Computed values

monoclinic HfZrS<sub>4</sub> [P2/m] by HSEsol → calculated band gap 1.40 eV
EuPb3Te4 [Pm-3m], Sb substituting for Te (next to 6 Pb), 25% Sb by DFT-PBE (remark: doubtful) → net spin magnetisation per cell 6.467 μB, largest atomic spin magnetic moment 6.510 μB
Cs2Rb [Fmmm], neutral Rb vacancy, 27-atom cell, Rb-rich by revPBE+D3(BJ) (remark: doubtful: it includes the strain energy of another functional's geometry) → formation enthalpy 0.32 eV
α-quartz SiO<sub>2</sub>, nitrogen-for-oxygen substitution (N<sub>O</sub>), dopant: N, 5.56% by DFT-PBEsol → lattice parameter a 4.961 Å, unit-cell parameter c 5.460 Å, average bond length at the dopant site (2 nearest neighbors) 1.707 Å, ΔV/V (per-atom volumes) 0.715 %